the gas-phase dissociation ScCp2H → ScCpH + Cp | B2GP-PLYP-D3(BJ)//ωB97X-D3(BJ) (remark: not checked against measurements) | bond cleavage energy at 0 K 4.68 eV
gas-phase dissociation YH(OiPr)2 → YH(OiPr) + OiPr | B2GP-PLYP-D3(BJ)//ωB97X-D3(BJ) (remark: not checked against measurements) | bond cleavage energy at 0 K 5.05 eV
the gas-phase dissociation NbCl5(NHMe2) → NbCl5 + HNMe2 | B2GP-PLYP-D3(BJ)//ωB97X-D3(BJ) (remark: not checked against measurements) | bond cleavage energy at 0 K 1.28 eV
the gas-phase dissociation Ru(CO)4(py) → Ru(CO)4 + pyridine, py: pyridine | B2GP-PLYP-D3(BJ)//ωB97X-D3(BJ) (remark: not checked against measurements) | bond cleavage energy at 0 K 1.18 eV